Simulation summary

[DFT-r2SCAN] SnGe4Si7 (space group Cm), +1.5% uniaxial strain along [010]: maximum first-shell Si–neighbour separation r_max = 2.541 Å, ⟨ε⊥⟩ = -0.293 %
[DFT-r2SCAN] TiPt3Si4 (space group Pm), -0.75% biaxial strain in the (001) plane: maximum first-shell Si–neighbour separation r_max = 2.774 Å, ε⊥ (normal to the (001) plane) = 0.790 %
[DFT-PBE] MnP-type PdSi (space group Pnma), -0.75% biaxial strain in the (001) plane: maximum first-shell Si–neighbour separation r_max = 2.750 Å, ε⊥ (normal to the (001) plane) = 0.811 %
[DFT-PBE] CoFeGeSi (space group P2_1, monoclinic), +1% (001) biaxial strain: maximum first-shell Si–neighbour separation r_max = 2.877 Å, ε⊥ (normal to the (001) plane) = -0.814 %